GeBi2Te4 [R3m] was studied in vdW-DF2 (remark: doubtful), where its electron effective mass equals 0.37 m_e. Within GGA-PBE, HfZrSO3 [Amm2, no. 38] (remark: doubtful) is found to have an electron effective mass of 0.47 m_e. Ga2Al3P4As [Cm, no. 8] was studied in r²SCAN (remark: doubtful), where its electron effective mass equals 0.34 m_e. Within GGA-PBEsol, BaSrZrTiO6 [Pmm2, no. 25] is found to have an electron effective mass of 0.61 m_e. normal spinel MgIn2O4 was studied in GGA-PBEsol, where its electron effective mass equals 0.25 m_e. Within GLLB-SC, ZnSiN2 [P3m1, no. 156] is found to have an electron effective mass of 0.27 m_e. Within r²SCAN, K3RbNi2O4 [Amm2, no. 38] (remark: doubtful) is found to have an electron effective mass of 8.38 m_e. Within GGA-PBE, Li3Al2GaO6 [C2/m] is found to have an electron effective mass of 0.50 m_e. Ge2SeTe [P21/m] was studied in r²SCAN+rVV10, where its electron effective mass equals 0.24 m_e. Ga4TeSe3 [P2/m, no. 10] was studied in PBE+D3(BJ) (remark: doubtful), where its electron effective mass equals 0.13 m_e. Within PBE+D3(BJ), a 2D sheet of Cd2ZnCl6 [C2/m, no. 12] (1L) is found to have an electron effective mass of 0.46 m_e. Within PBE+D3(BJ), In8Te2Se5S [Pm] (remark: doubtful: the gap is so narrow that the bands may be inverted) is found to have an electron effective mass of 0.06 m_e. Within GGA-PBE, Y2Sc3InN6 [Cm, no. 8] is found to have an electron effective mass of 0.35 m_e. BPC2 [P222_1, no. 17] was studied in GGA-PBEsol, where its electron effective mass equals 0.38 m_e. KInS2 [I-42d] was studied in GGA-PBE, where its electron effective mass equals 0.33 m_e. A sheet of Mo2S2SeTe [Pm] (2 layers) was studied in PBE+D3(BJ) (remark: doubtful), where its electron effective mass equals 0.65 m_e.